First-principles data

## C16 FeZr2
r2SCAN results
net magnetic moment: 0.52 μB per atom

## F-43m CdTe(100) on Fm-3m CaSe(100)
r2SCAN+rVV10 results
work of separation: 0.390 J/m²
shortest distance across: 2.73 Å
interface dipole: 0.973 eV

## ZnCdTe (62.5% Zn)/Hg0.25Zn0.5Cd0.25Te heterostructure, coherently strained to (001)-oriented Zn0.75Cd0.25Te
HSE06 with spin–orbit coupling results
electron barrier from the first layer into the second: -0.411 eV
hole barrier from the first layer into the second: -0.153 eV
calculated first layer's gap: 1.62 eV
calculated second layer's gap: 1.06 eV

## C2/m Ga4GeO8(20-1) on P63/mmc WSe2(0001)
r2SCAN+rVV10 results
work of separation: 0.249 J/m²
shortest distance across: 3.02 Å
interface dipole: 0.823 eV

## SiH on In2Se3-tet
r2SCAN+rVV10 with HSE06 band edges results
electron barrier from the lower sheet into the upper: 1.37 eV

## rhombohedral ZnSnF6(01-12) grown on hexagonal MoSe2(0001)
r2SCAN+rVV10 results
work of separation: 0.195 J/m²
shortest distance across: 2.95 Å
interface dipole: 0.398 eV

## orthorhombic ZrGeTe4(010)/hexagonal SrIn2P2(0001)
r2SCAN+rVV10 with HSE06 band edges results
valence offset (film less substrate): 0.151 eV
conduction offset (film less substrate): -0.213 eV

## Cc Ga2Se3(010) on Fd-3m Ge(110)
r2SCAN+rVV10 results
work of separation: 1.40 J/m²
shortest distance across: 2.44 Å
interface dipole: -0.409 eV

## C15 LuIr2(110) grown on fluorite CaF2(110)
r2SCAN+rVV10 results
remark: this method failed a lab check: work of separation
work of separation: 1.23 J/m²

## TiSi2-type RuAl2(001) grown on trigonal HfS2(0001)
r2SCAN+rVV10 results
work of separation: 0.774 J/m²
shortest distance across: 2.45 Å
interface dipole: -0.785 eV

## P6/mmm ThIr5(10-10) on P21/c HfO2(10-1)
r2SCAN+rVV10 with HSE06 band edges results
remark: this method failed a lab check: a barrier's change between two metals on one substrate
electron barrier: 1.62 eV
hole barrier: 4.05 eV

## AlNi2Er2 (space group Immm)
r2SCAN results
density: 8.84 g/cm³
energy above competing phases: -10 meV/atom
states at Fermi level: 0.54 per eV per atom

## W on GaP(110)
r2SCAN results
interface energy: 1.73 J/m²

## fcc Al(100) on top of cubic KZnF3(100)
r2SCAN+rVV10 with HSE06 band edges results
remark: this method failed a lab check: a barrier's change between two metals on one substrate
electron barrier: 1.94 eV
hole barrier: 4.44 eV

## Pnma SrGd2O4(001) on I4/mmm Sr2TiO4(110)
r2SCAN+rVV10 with HSE06 band edges results
remark: 4f levels left out
valence offset (film less substrate): 0.191 eV
conduction offset (film less substrate): 1.74 eV

## fcc Pd(100) on top of tetragonal BaAl2Te4(100)
r2SCAN+rVV10 with HSE06 band edges results
remark: this method failed a lab check: a barrier's change between two metals on one substrate
electron barrier: 0.488 eV
hole barrier: 1.52 eV

## Pm-3m LaPd3(110) on Ama2 Sr2GeSe4(100), fit 2
r2SCAN+rVV10 results
remark: this method failed a lab check: work of separation
work of separation: 1.43 J/m²

## cubic Ge(100)/cubic MgSe(100)
r2SCAN+rVV10 with HSE06 band edges results
valence offset (film less substrate): 0.883 eV
conduction offset (film less substrate): -0.983 eV

## GaN/InAlN (18.75% In) heterostructure, coherently strained to (0001)-oriented AlN
HSE06 with spin–orbit coupling results
remark: this method failed a lab check: barrier for holes
hole barrier from the first layer into the second: 0.0863 eV

## interface between Sn(100) and BaO(001)
r2SCAN+rVV10 results
spacing: 2.82 Å

## orthorhombic antiperovskite Ba3GeO(010) grown on cubic NaCl(100)
r2SCAN+rVV10 results
work of separation: 0.369 J/m²
shortest distance across: 2.30 Å
interface dipole: -0.151 eV

## trigonal SnS2(0001) grown on rhombohedral BaSnF6(11-20)
r2SCAN+rVV10 results
work of separation: 0.209 J/m²
shortest distance across: 2.97 Å
interface dipole: -0.0269 eV

## interface between Ag(111) and baddeleyite-type HfO2(001)
r2SCAN+rVV10 results
spacing: 2.07 Å

## LiNi4Cd8 (space group I4/mmm)
r2SCAN results
net magnetic moment: 0.00 μB per atom